First-principles data

Q: What does HISS give for a (11-20) film of IrRhZn4Si2 (about 8 Å thick, with cobalt in place of the outermost iridium)?
A: The electron work function is 4.99 eV.

Q: What does GGA-PBEsol give for a sheet of WSTe in P6_3mc (number of layers: 4) (remark: doubtful)?
A: The electron work function is 3.16 eV.

Task: estimate the HSE06 result for the (001) surface of ScZrGe in P4/nmm (7.5 Å slab).
Answer: electron work function 3.02 eV

Task: estimate the r²SCAN result for the (110) surface of V5Al4 in I4/mmm (6.1 Å slab).
Answer: electron work function 4.60 eV